Computed values

| Compound | Space group | System | Method | Remark | Result | experimental value |
|---|---|---|---|---|---|---|
| MoV₂B₆ | P6/mmm | neutral vacant vanadium site, 54-atom cell | DFT-PBEsol | - | electronic DOS in a window of about ±0.4 eV centered on the Fermi energy 0.400 states/eV per atom | - |
| FeSi2 | P4/mmm | - | mBEEF | - | electronic DOS in a window of about ±0.4 eV centered on the Fermi energy 0.352 states/eV per atom | - |
| Au₄Mg₄Ba₃ | Immm | neutral B at an interstitial site, 33-atom cell | DFT (r2SCAN) | - | electronic DOS in a window of about ±0.4 eV centered on the Fermi energy 0.537 states/eV per atom | - |
| In5Sn2Bi4 | P2/m | neutral Sn vacancy, 33-atom cell | DFT (r2SCAN) | doubtful | electronic DOS in a window of about ±0.4 eV centered on the Fermi energy 0.459 states/eV per atom | - |
| GaNi₂CoY₄ | Pmm2 | - | WC | - | electronic DOS in a window of about ±0.4 eV centered on the Fermi energy 0.869 states/eV per atom | - |
| Ni₃Mn | P6₃/mmc | Mn-site Co, 1 in 6 | OFR2 | - | electronic DOS in a window of about ±0.4 eV centered on the Fermi energy 0.938 states/eV per atom; electron spin polarization in an energy window around EF -28.98 %; total spin magnetic moment of the cell 30.43 μ_B; maximum local spin moment 3.450 μ_B | - |
| In₂Pt | Fm3̄m | In-site Re, 1 in 16 | N12 | - | electronic DOS in a window of about ±0.4 eV centered on the Fermi energy 0.483 states/eV per atom | - |
| AlTa₂TiC₂ | P6₃/mmc | - | HISS | - | electronic DOS in a window of about ±0.4 eV centered on the Fermi energy 0.224 states/eV per atom | - |
| Fe₅Si₃ | P6₃/mcm | - | HSEsol | - | electronic DOS in a window of about ±0.4 eV centered on the Fermi energy 0.272 states/eV per atom; electron spin polarization in an energy window around EF -28.01 %; maximum local spin moment 2.577 μ_B | ordered moment 1.05 μB (Mn5Si3 type, for Fe, one of two inequivalent Fe sites) |
| SnZr₆Mg | P6̄m2 | neutral vacant Zr site (site 1 of 2), 24-atom cell | DFT (LDA) | - | electronic DOS in a window of about ±0.4 eV centered on the Fermi energy 1.062 states/eV per atom | - |
| La2Pd5P2 | P4/mmm | - | SG4 | - | electronic DOS in a window of about ±0.4 eV centered on the Fermi energy 0.318 states/eV per atom | - |
| L12 Cu₃Au | - | - | HISS | - | electronic DOS in a window of about ±0.4 eV centered on the Fermi energy 0.210 states/eV per atom | - |
| Au₈Ni₄Ca | C2/m | - | BLYP | - | electronic DOS in a window of about ±0.4 eV centered on the Fermi energy 0.743 states/eV per atom | - |
| Ir₄LaSrGe₄ | P4/mmm | neutral Ir-on-Ge antisite (site 1 of 2), 30-atom cell | DFT (r2SCAN) | - | electronic DOS in a window of about ±0.4 eV centered on the Fermi energy 0.365 states/eV per atom | - |
| Sn₂Ni₄Ca | I4/mcm | Sn-site Bi, 1 in 8 | AM05 | - | electronic DOS in a window of about ±0.4 eV centered on the Fermi energy 0.700 states/eV per atom | - |
| Fe₂SrSe₄ | I4/m | - | TM | - | electronic DOS in a window of about ±0.4 eV centered on the Fermi energy 0.478 states/eV per atom; electron spin polarization in an energy window around EF 76.69 %; maximum local spin moment 2.653 μ_B | - |
| AlGaNAs | P222₁ | - | r2SCAN+D3(BJ)-ATM | - | electronic DOS in a window of about ±0.4 eV centered on the Fermi energy 0.143 states/eV per atom | - |
| ZnGa5O8 | I-4m2 | neutral Ga vacancy (6-fold site), 28-atom cell | PBEsol+U | - | electronic DOS in a window of about ±0.4 eV centered on the Fermi energy 0.338 states/eV per atom | - |
| Pt₁₂FeV₃ | P4/mmm | - | hybrid DFT (HSE06) | - | electronic DOS in a window of about ±0.4 eV centered on the Fermi energy 0.432 states/eV per atom; electron spin polarization in an energy window around EF 4.64 %; maximum local spin moment 3.869 μ_B | - |
| Ga₂Ti₆C | P4/mmm | neutral C self-interstitial, 36-atom cell | DFT-PBEsol | - | electronic DOS in a window of about ±0.4 eV centered on the Fermi energy 0.876 states/eV per atom | - |
| Cd2GePbAs4 | Fmm2 | - | v2-sregTM | - | electronic DOS in a window of about ±0.4 eV centered on the Fermi energy 0.229 states/eV per atom | - |
| InCuPdTi | F4̄3m | - | hybrid DFT (HSE06) | - | electronic DOS in a window of about ±0.4 eV centered on the Fermi energy 0.374 states/eV per atom | - |
| La₃CaTe₄ | P6₃/mmc | - | hybrid DFT (HSE06) | - | electronic DOS in a window of about ±0.4 eV centered on the Fermi energy 0.472 states/eV per atom | - |
| Nb₂YBa₃O₉ | P3̄m1 | neutral Y self-interstitial, 30-atom cell | DFT-PBEsol | - | electronic DOS in a window of about ±0.4 eV centered on the Fermi energy 0.293 states/eV per atom | - |
| A15 V₃Ge | - | vanadium-site Si, 1 in 24 | DFT-PBEsol | - | electronic DOS in a window of about ±0.4 eV centered on the Fermi energy 1.055 states/eV per atom | - |
| WP2 | C2/m | Ir substituting for W, 1 in 12 | r2SCAN+SOC | - | electronic DOS in a window of about ±0.4 eV centered on the Fermi energy 0.274 states/eV per atom | - |
| Mo₃WNbTa | P2₁/m | - | hybrid DFT (HSE06) | - | electronic DOS in a window of about ±0.4 eV centered on the Fermi energy 0.420 states/eV per atom | - |
| WAs2 | C2/m | - | DFT (r2SCAN) | - | electronic DOS in a window of about ±0.4 eV centered on the Fermi energy 0.377 states/eV per atom | - |
| ZnCo₂ScGe₂ | P3̄m1 | Zn-site Cd, 1 in 6 | WC | - | electronic DOS in a window of about ±0.4 eV centered on the Fermi energy 0.683 states/eV per atom | - |
| Sr2Ir2GaGe | P4mm | In substituting for Ge, 1 in 4 | HSE03 | - | electronic DOS in a window of about ±0.4 eV centered on the Fermi energy 0.400 states/eV per atom | - |
| Sc3ZrO6 | P21/m | - | DFT (LDA) | - | electronic DOS in a window of about ±0.4 eV centered on the Fermi energy 0.117 states/eV per atom | - |
| In₄Ag₃Ba | P4/mmm | neutral vacant Ag site (8-fold site), 32-atom cell | HSE12 | - | electronic DOS in a window of about ±0.4 eV centered on the Fermi energy 0.378 states/eV per atom | - |